According to HSE06 on r2SCAN+rVV10 geometries, a slab model of the orthorhombic Pca21 Hf0.5Zr0.5O2 (001) surface (free-standing, 6 cation layers) (polar along c, alternating Hf/Zr cation planes, 26 Å² surface cell with 4 H2O added per face, faces named after the polarization direction as cut) (remark: not checked against measurements; the film left that phase as it relaxed, and what it became depends on the search; some molecules are loosely bound and turn easily; sensitive to the arrangement of H) has a vacuum level difference between the polar faces (positive minus negative) of -1.54 eV.
According to PBEsol on r2SCAN+rVV10 geometries, a wurtzite ZnO (0001) slab model (space group P63mc, 10 cation layers, no substrate) ((2×2) cell, OH⁻(ads) on the (+) face, H⁺(ads) on the (−) face, 2 of each per 36 Å²) (remark: not checked against measurements; sensitive to the arrangement of H) has a vacuum level difference between the polar faces (positive minus negative) of -0.05 eV.